TaWZr2C4 (space group Pmm2)
functional: rev-vdW-DF2
DOS near E_F (about ±0.2 eV): 0.719 states/eV per atom

Zr4B2SnGe (space group P-6m2)
functional: DFT-PBEsol
volume: 18.1 Å^3/atom

monoclinic Cu10InSn (space group C2/m, monoclinic), (010) in-plane biaxial strain of -2.4%
functional: DFT (r2SCAN)
remark: without LO-TO splitting
highest-frequency Γ mode without LO–TO splitting: 252 cm^-1

MgCd2S3 (space group Immm), +4.5% shear strain between [010] and [001]
functional: PET-OMat-S (machine-learned potential)
directionally averaged lattice thermal conductivity κ_L at 300 K: 1.807 W/(m·K)
average κ_L at 300 K (isotopically pure): 1.812 W/(m·K)

tetragonal InAuSb2 (space group P-4m2, tetragonal)
functional: DFT (r2SCAN)
E_f: -0.02 eV atom⁻¹

AlTaO4 (space group Cmmm)
functional: hybrid DFT (HSE06)
calculated E_g: 3.41 eV

tetragonal TaMo2Pt (space group P4_2/mmc, tetragonal)
functional: SCAN+rVV10
DOS near E_F (about ±0.2 eV): 1.027 states/eV per atom

TiO2-II (space group Pbcn), -1.5% biaxial strain in the (001) plane, other dimensions held
functional: DFT (r2SCAN)
static ε_r: 54.2
lab value: unstrained TiO2 (rutile, P42/mnm): static permittivity 104 (ceramic, at microwave frequency)